[r2SCAN meta-GGA] La2Ag2Al (Immm): volume = 25.6 Å³/atom
[HISS] cobalt iridium fluoride CoIrF6 (R-3, no. 148), at 3 GPa: volume = 12.1 Å³/atom
[r²SCAN+D3(BJ)] tungsten molybdenum sulfide W2MoS6 (Cm, no. 8): lattice constant a = 12.49 Å, lattice constant b = 3.170 Å, lattice constant c = 9.580 Å, density = 6.751 g/cm³, mean distance to the nearest neighbour = 2.400 Å, β of the conventional cell = 121.7 °
[r2SCAN meta-GGA] WRu3 intermetallic (P6_3/mmc, no. 194): lattice constant a = 5.469 Å, lattice constant c = 4.338 Å, density = 14.39 g/cm³, mean distance to the nearest neighbour = 2.682 Å
[DFT (PBEsol)] Mo2WMn6Pt3 intermetallic (C2/m, no. 12): calculated band gap = 0.00 eV
[r2SCAN meta-GGA] NiAs-type IrSn: lowest optical phonon at the zone centre (negative if imaginary) = 102.7 cm⁻¹
[r²SCAN+D3(BJ)-ATM] AlGa3SiO8 (Cm, no. 8): mean electron mass = 0.35 m_e
[HSE06 hybrid DFT] Lu2PtO2 (I4/mmm), on the lattice of La2PtO2: calculated band gap = 0.00 eV
[HSE06 hybrid DFT] CoCuIn2 intermetallic (Imm2, no. 44) (remark: doubtful: the cell isn't fully relaxed): calculated band gap = 0.00 eV
[DFT (PBEsol)] tantalum zirconium nitride TaZrN2 (P-62m, no. 189): elastic constant C33 = 746.0 GPa, elastic constant C44 = 147.8 GPa, Poisson's ratio (Hill average) = 0.245, longitudinal speed of sound in a polycrystal = 6.943 km/s, transverse speed of sound in a polycrystal = 4.034 km/s, elastic Debye temperature = 594.0 K
[rev-vdW-DF2] POCl (P4/nmm, no. 129): lowest optical phonon at the zone centre (negative if imaginary) = -336.0 cm⁻¹
[HSE06 hybrid DFT] erbium iron silicide ErFe2Si2 (I4/mmm, no. 139), +2% biaxial strain in the (001) plane: spin polarisation near the Fermi level = -4.44 %, largest spin moment on one atom = 2.990 μB
[MS-PBEl] barium strontium germanide BaSrGe (F-43m, no. 216) (remark: doubtful): hole mass (harmonic mean over directions) = 0.665 m_e
[HISS] zirconium titanium silicide ZrTiSi (P4/nmm, no. 129): calculated band gap = 0.00 eV
[MACE-MPA-0 (machine-learned potential)] Ti4RhAu intermetallic (P4/mmm, no. 123): lowest optical phonon at the zone centre (negative if imaginary) = 79.33 cm⁻¹
[DFT (PBEsol)] In2Al2N3P (Cm, no. 8): energy of formation = -0.45 eV/atom
[rev-vdW-DF2] calcium lanthanum gallium nitride Ca2LaGaN (P4/mmm, no. 123): density of states within about 0.2 eV of the Fermi level = 1.014 states/eV per atom
[LC-ωPBE] ordered Mg0.5Zn0.5SnAs2 (I-4, no. 82), -1% biaxial strain in the (100) plane: volume = 24.9 Å³/atom
[WC] TaV2W3C3 (P3m1): density of states within about 0.2 eV of the Fermi level = 0.406 states/eV per atom
[DFT (PBEsol)] magnesium cadmium sulfide MgCd5S6 (Cm, no. 8), -3.6% biaxial strain in the (010) plane, other dimensions held: calculated smallest direct gap = 1.442 eV
[GAM] VGa intermetallic (Cmcm, no. 63), +1.5% biaxial strain in the (001) plane: lowest optical phonon at the zone centre (negative if imaginary) = 38.81 cm⁻¹
[DFT (PBEsol)] AgCuHgSnS4 (I-4), +1.5% biaxial strain in the (100) plane: volume = 22.5 Å³/atom
[HSE06 hybrid DFT] ordered HgS0.5Se0.5 (R3m, no. 160): calculated band gap = 0.00 eV
[r2SCAN meta-GGA] WMoSn intermetallic (I4/mmm, no. 139), -1% biaxial strain in the (001) plane: lowest optical phonon at the zone centre (negative if imaginary) = 67.16 cm⁻¹
[PET-OMAD-S+D3(BJ) (machine-learned potential)] β-Al2TiO5, -2% uniaxial strain along [001]: volume = 9.9 Å³/atom
[r2SCAN meta-GGA] BeZnTe2 (R3m), +4.5% biaxial strain in the (0001) plane: strain normal to the (0001) plane = -2.077 %
[HSE06 hybrid DFT] CoPdNi4 intermetallic (Cmmm, no. 65), +0.75% biaxial strain in the (001) plane (remark: doubtful: the cell isn't fully relaxed): net moment = 0.98 μB/atom
[HSE06+D3(BJ)] bismuth selenide Bi2Se3 (P-3m1, no. 164): calculated band gap = 0.78 eV; vs lab value: Bi2Se3 (tetradymite, R-3m): band gap = 0.27 eV (298 K)
[DFT (PBEsol)] tantalum tungsten niobium phosphide Ta2WNbP4 (P-6m2, no. 187): bulk modulus = 221 GPa
[DFT (PBEsol)] cesium lithium cadmium oxide CsLiCdO2 (C2/m, no. 12): lowest optical phonon at the zone centre (negative if imaginary) = 26.05 cm⁻¹, mean electronic relative permittivity = 4.274, long-wavelength refractive index (mean over directions) = 2.067
[DFT (PBEsol)] ordered RbMg0.5Hg0.5F3 (Fm-3m, no. 225): lowest optical phonon at the zone centre (negative if imaginary) = 33.39 cm⁻¹, mean electronic relative permittivity = 2.471, long-wavelength refractive index (mean over directions) = 1.572, birefringence (extraordinary less ordinary index) = 0.000
[HISS] Ba3Sr5Sn16 (Pm) (remark: doubtful: the gap is so narrow that the bands may be crossed or inverted): calculated smallest direct gap = 0.406 eV